Calculations on LiBF4 (I41/amd) with r2SCAN+rVV10 (remark: without LO-TO splitting) yield an ω_max(Γ) of 1093 cm^-1. Calculations on cubic rubidium cadmium trifluoride with r2SCAN meta-GGA (remark: without LO-TO splitting) yield an ω_max(Γ) of 421 cm^-1.